The (11-20) surface of LaYO3 (P3m1) (3.8 Å film) was studied in WC, where its electron affinity equals 0.89 eV. Within PBE, Ag substituting for Si (site 2 of 4) in SiO2 (P1) (1 in 8) is found to have a net spin moment of the cell of 1 μB and a largest spin moment on one atom of 0.150 μB.